Calculated properties

Within HSE06@PBE, a two-dimensional structure of WSe₂ is found to have a calculated smallest valence-to-conduction band gap at the same k-point of 2.055 eV. Within DFT (PBE), MnFeNi₂ [Pmmm] (-2% equibiaxial strain in (100)) is found to have an average volume per atom of 11.6 Å^3/atom. TiW6 [Fmmm] was studied in DFT (PBEsol), where its E_form equals -0.03 eV/atom. In2Al2PBi3 [Pmm2] (+2.4% biaxial strain in the (010) plane) was studied in MACE-MPA-0 (machine-learned potential), where its average volume per atom equals 33.1 Å^3/atom.